DFT results

fluorinated β-Ga2O3(010), with 2.9 terminal F and 8.7 bridging F per nm², etch step *GaF3 + HCl(g) → *GaF3-Cl + H (on 1 O) (HCl splitting its H-Cl bond), cell area 1.37 nm²
functional: RPBE//r²SCAN+rVV10
remark: not checked against measurements; other bonds change too; the product isn't quite the equation's; the surface is metastable, as it has a lower form
ΔE‡_rev: 1.64 eV

O vacancy near the interface of a-Al2O3 on In2O3(001) in the bixbyite (Ia-3) structure, 1.2 Å into the amorphous Al2O3 from interface 1, total charge 0, reaction: the O vacancy + H2 → 2 H on its cations
functional: HSE06
remark: one path at one site in one model; an end point may not be fully relaxed; more than one step, with one saddle converged; not checked against measurements
activation energy for the reverse reaction, Ea,r: 1.15 eV

V_O near the a-HfO2/a-InGaZn4O7 interface, 1.8 Å into the amorphous InGaZn4O7 from interface 1, total charge +2, reaction: H in the O vacancy + H on a nearby anion → the vacancy + H2
functional: HSE06
remark: one path at one site in one model; not checked against measurements
activation energy for the reverse reaction, Ea,r: 0.16 eV

a regular O atom near the interface of amorphous HfO2 on amorphous In2O3, 1.6 Å into the amorphous In2O3 from interface 2, total charge +1, reaction: O-H → H on another O, sought towards the channel's middle
functional: HISS
remark: one path at one site in one model; not checked against measurements
activation energy for the reverse reaction, Ea,r: 0.63 eV

Si0.5Ge0.5(100)-(2×1), with one H on each dimer atom, etch step (*Ge)(*GeH)(*Si)SiF + HF(g) + H2O(g) → (*Ge)(*Si)SiF2 + *GeH2 + H2O(g) (HF breaking the Si-Ge dimer bond, with H2O as the proton's relay), at a site where one Si atom starts bonded to F at 1.61, Si at 2.36, Ge at 2.39, Ge at 2.45 Å, 1.22 nm² cell
functional: rev-vdW-DF2//r²SCAN+rVV10
remark: r2SCAN+rVV10 missed its lab check on barriers; a higher saddle may lie on the way; a lower path may exist; one random arrangement of the alloy; the saddle covers only a later part of the step; the saddle covers only part of the step
ETS − E_products(ads): 1.56 eV

H/Si(001)-(2×1), H-covered everywhere but the reaction site, reaction SiH2CH3* + H* → SiH2* + CH4(g) (elimination from an adsorbed fragment; the group's CH3 leaves with the other site's H) at neighbouring atoms of two dimers in one row (Si-SiH2CH3 and Si-H), 2.36 nm² supercell
functional: RPBE//r²SCAN+rVV10
remark: not checked against measurements; the path's product lies well above the lowest
barrier for the back reaction of the adsorbed products: 0.69 eV

Ir(111) with 8.8 O/nm² on the terrace, etch step *IrO + *O → IrO2(g) (the Ir is an adatom, and takes O from the terrace), 1.02 nm² supercell
functional: r²SCAN+rVV10
remark: not checked against measurements; a higher saddle may lie on the way; a structure isn't fully relaxed
ETS − E_products(ads): 1.31 eV

silanol-terminated SiO2(101) in the α-cristobalite structure, αOH = 4.9 OH/nm² (single silanols only), reaction O-Hf(C5H5)(NMe2)2* + H2 → O-HfH(C5H5)(NMe2)* + HNMe2 (co-reactant's ligand exchange; following O-H* + HfCp(NMe2)3 → O-Hf(C5H5)(NMe2)2* + HNMe2; the grafted Hf is bonded to one O of the surface), 1.63 nm² supercell
functional: RPBE//r²SCAN+rVV10
remark: r2SCAN+rVV10 missed its lab check on barriers; a lower path may exist; other bonds change too
barrier for the back reaction of the adsorbed products: 0.92 eV
ΔE‡_overall, largest rise from any state to a subsequent one, desorption step included: 1.42 eV

amorphous InGaZnO4 with 6.9 OH/nm², reaction O-H* + O-Hf(NMe2)3* → (O)2Hf(NMe2)2* + HNMe2 (later ligand exchange; following O-H* + Hf(NMe2)4 → O-Hf(NMe2)3* + HNMe2; the grafted Hf is bonded to one O and one OH of the surface), 1.16 nm² supercell
functional: rev-vdW-DF2//r²SCAN+rVV10
remark: r2SCAN+rVV10 missed its lab check on barriers; a lower path may exist; may be largely strain; one patch of a glass that a learned potential made; other bonds change too
barrier for the back reaction of the adsorbed products: 0.75 eV
ΔE‡_overall, largest rise from any state to a subsequent one, desorption step included: 0.82 eV

near-interface oxygen vacancy at the Al2O3/In0.5Ga0.5As(001) interface with cation termination, 0.1 Å into the In0.5Ga0.5As from interface 1, the upper cation-terminated (001) face of In0.5Ga0.5As against Al2O3, total charge +2, reaction: H in the O vacancy + H on a nearby anion → the vacancy + H2
functional: r²SCAN
remark: one path at one site in one model; the products have a lower arrangement; not checked against measurements
activation energy for the reverse reaction, Ea,r: 0.12 eV
reaction energy: 1.24 eV

O vacancy near the interface of orthorhombic HfO2(100) on amorphous SiO2, 0.7 Å into the orthorhombic HfO2 from interface 1, total charge 0, reaction: among the atoms of the O vacancy + H2, a step that breaks O-Si and forms Hf-O and Hf-H
functional: HISS
remark: one path at one site in one model; a more direct path may be much lower; a doubtful saddle; no saddle lies above both ends; not checked against measurements
activation energy for the reverse reaction, Ea,r: 1.26 eV

an O vacancy near the interface of amorphous SiO2 on amorphous InGaZnO4, 1.3 Å into the amorphous InGaZnO4 from interface 1, total charge +1, reaction: H in the O vacancy → the vacancy + H on a nearby anion
functional: HISS
remark: one path at one site in one model; the products have a lower arrangement; not checked against measurements
activation energy for the reverse reaction, Ea,r: 0.73 eV
reaction energy: 1.08 eV

SiO2 layer on Si(001), Si dangling bond (backed by three Si, a model of the Pb1 centre) near the interface, 0.6 Å into the Si from interface 2, total charge 0, reaction: Si-H + HF → Si-F + H2
functional: HISS
remark: one path at one site in one model; the products have a lower arrangement; not checked against measurements
activation energy for the reverse reaction, Ea,r: 2.14 eV
reaction energy: -0.38 eV

(OH + H)/AlN(10-10) (1 OH per top Al site, 1 H per top N site), etch step *Al + *OH + HCl(g) → *Al-Cl + H2O(g) (HCl turning OH into H2O), cell area 0.93 nm²
functional: HSE06-D3(BJ)//r²SCAN+rVV10
remark: not checked against measurements; a higher saddle may lie on the way; the saddle covers only a later part of the step; the saddle covers only part of the step; the surface is metastable, as it has a lower form
transition-state energy relative to the adsorbed products: 0.61 eV

a Ge dangling bond (backed by two Si and one Ge) near the interface of SiO2 on relaxed Si0.25Ge0.75(001), 0.9 Å into the Si0.25Ge0.75 from interface 1, total charge 0, reaction: Ge-H → bare Ge + H in a nearby bond
functional: HISS
remark: one path at one site in one model; the products have a lower arrangement; the same calculation in HSE06 missed its lab check
activation energy for the reverse reaction, Ea,r: 0.44 eV
reaction energy: 2.04 eV

H/Ge(001)-(2×1), H-covered everywhere but the reaction site, reaction SiH3* + H* → SiH2* + H2(g) (elimination from an adsorbed fragment; the group's H leaves with the other site's H) at neighbouring atoms of two dimers in one row (Ge-SiH3 and Ge-H), 2.56 nm² supercell
functional: RPBE//r²SCAN+rVV10
remark: not checked against measurements; may be too high, as the path was followed without spin; the path's product lies well above the lowest
barrier for the back reaction of the adsorbed products: 0.33 eV

Ge3≡Ge• dangling bond near the SiO2/Ge(001) interface, 1.1 Å into the Ge from interface 2, total charge 0, reaction: Ge• + H2 → Ge-H + H
functional: r²SCAN+rVV10
remark: one path at one site in one model; the end was held apart, and is no minimum; a doubtful saddle; no saddle lies above both ends; not checked against measurements
activation energy for the reverse reaction, Ea,r: 0.00 eV

V_O near the Al2SiO5/GaN(0001) interface, 0.8 Å into the amorphous Al2SiO5 from interface 1, the Ga face, (0001), of GaN against Al2SiO5, total charge +1, reaction: H in the O vacancy → the vacancy + H on a nearby anion
functional: HISS
remark: one path at one site in one model; the products have a lower arrangement; not checked against measurements
activation energy for the reverse reaction, Ea,r: 1.35 eV
reaction energy: 1.61 eV

Mo(110) with 0.9 F/nm² on the terrace, etch step *MoF3 + *F → MoF4(g) (the Mo is an adatom, and takes F from the terrace), 1.12 nm² supercell
functional: rev-vdW-DF2//r²SCAN+rVV10
remark: not checked against measurements; a structure isn't fully relaxed; its electronic state is in doubt; the path was followed in a higher electronic state
ETS − E_products(ads): 0.39 eV

regular O atom near the a-HfO2/a-In3GaZn2O8 interface, 0.4 Å into the amorphous HfO2 from interface 1, total charge +1, reaction: O-H → H on another O, sought towards the channel's middle
functional: HISS
remark: one path at one site in one model; not checked against measurements
activation energy for the reverse reaction, Ea,r: 0.44 eV

near-interface N dangling bond back-bonded to three Ga for Si3N4 on polar GaN faces, 1.0 Å into the GaN from interface 2, the N face, (000-1), of GaN against Si3N4, total charge +1, reaction: N-H + H on an anion → bare N + H2
functional: r²SCAN
remark: one path at one site in one model; the bonds that change differ from those named; the end was held apart, and is no minimum; a doubtful saddle; no saddle lies above both ends; more than one step, with one saddle converged; a lower spin state wasn't relaxed; not checked against measurements
activation energy for the reverse reaction, Ea,r: 0.00 eV

OH-terminated α-Al2O3(0001) with a bridging-OH coverage of 15.3 per nm², reaction O-H* + Si2Cl6 → O-Si(SiCl3)Cl2* + HCl (first ligand exchange; SiCl3 = trichlorosilyl), 1.37 nm² supercell
functional: ωB97M-V//r²SCAN+rVV10
remark: r2SCAN+rVV10 missed its lab check on barriers; other bonds change too
barrier for the back reaction of the adsorbed products: 1.40 eV

Ru(0001), with a quarter layer of O in hcp hollows (2×2), etch step *Ru + *OH + HBr(g) → *Ru-Br + H2O(g) (HBr turning OH into H2O; once the site has reacted with 1 HBr), 1.01 nm² supercell
functional: rev-vdW-DF2//r²SCAN+rVV10
remark: not checked against measurements; a barrierless path may exist; a higher saddle may lie on the way; a lower path may exist; the reference surface relaxed to a lower form; the saddle covers only a later part of the step; the saddle covers only part of the step; the saddle may be that of another motion
ETS − E_products(ads): 0.23 eV

bare MgO(100), etch step Br2(g) → Br (on 1 Mg) + Br (on 1 O) (Br2 breaking its Br-Br bond), 1.41 nm² cell
functional: rev-vdW-DF2//r²SCAN+rVV10
remark: not checked against measurements; the product is barely a minimum
ΔE‡_rev: -0.04 eV